DFT results

Q: What does PBE give for rhombohedral CdZnS2 in R3m, No. 160?
A: The theoretical Eg is 1.6 eV.

Task: estimate the LDA result for orthorhombic Pb2AsI in Amm2, No. 38 (at a pressure of 3 GPa) (remark: doubtful: the gap is so narrow that the bands may be crossed or inverted).
Answer: theoretical Eg 0.0 eV

Task: estimate the MS2 result for orthorhombic ZrSi in Cmmm, No. 65.
Answer: theoretical Eg 0.0 eV
In the lab, ZrSi (phase not stated) shows a band gap of 0 eV (metallic, no gap).

Q: What does PBEsol give for orthorhombic IrNi5Cu2Al8 in Cmmm, No. 65?
A: The theoretical Eg is 0.0 eV.

Task: estimate the PBE result for YZnIn in Imma (+1.5% uniaxial strain along [010]).
Answer: theoretical Eg 0.0 eV

Q: What does optB88-vdW give for BiCoO2S in Pmm2?
A: The theoretical Eg is 0.0 eV.

Task: estimate the HSE06@PBE result for orthorhombic LiGaAsCl in I2_12_12_1, No. 24 ((010)-plane biaxial strain: -2%).
Answer: theoretical Eg 1.9 eV

Task: estimate the rev-vdW-DF2 result for rhombohedral PI3 in R-3, No. 148.
Answer: theoretical Eg 1.9 eV

Task: estimate the HSE06 result for WZ AlAs.
Answer: theoretical Eg 2.4 eV
Experimentally, AlAs (F-43m) has a band gap of 2.16 eV (298 K).

Q: What does HSE06 give for rhombohedral LiAu3O2 in R-3m, No. 166?
A: The theoretical Eg is 2.0 eV.

Q: What does PBEsol give for tetragonal Ga3AlAs4 in I-42m, No. 121 (+1% strain applied along the [100] axis)?
A: The theoretical Eg is 0.7 eV.
As measured, Ga0.75Al0.25As (alloy, F-43m) has a band gap of 1.81 eV (film, 300 K, direct, reflectivity).

Task: estimate the PBE0 result for cubic MgO in F-43m, No. 216.
Answer: theoretical Eg 5.8 eV
In the lab, MgO (Fm-3m) shows a band gap of 7.7 eV (direct, optical).

Task: estimate the r2SCAN+rVV10 result for monoclinic HfS3 in P2_1/m, No. 11 ((001)-plane biaxial strain: +1.5%).
Answer: theoretical Eg 1.5 eV
When unstrained HfS3 (ZrSe3 type, P21/m) is measured, the optical gap is 1.95 eV (diffuse reflectance spectroscopy).

Q: What does HSEsol give for monoclinic ZrSiN2O in Cc, No. 9?
A: The theoretical Eg is 4.6 eV.

Q: What does PBEsol give for monoclinic Ta5Nb in P2/m, No. 10 ((001) in-plane biaxial strain of +1.5%, no out-of-plane cell relaxation)?
A: The theoretical Eg is 0.0 eV.

Q: What does HSE06@PBE give for SnSi4C5 in P3m1?
A: The theoretical Eg is 1.7 eV.